DFT results

With PBE+D3(BJ), we obtain for GeSiO4 in P1 (C2 order with 25% unlike pairs) a total energy with respect to the P21-ordered phase of -16.08 meV atom⁻¹.